LiSbS2(001) [Pnma, orthorhombic]
functional: r2SCAN+D4
ionization energy: 5.23 eV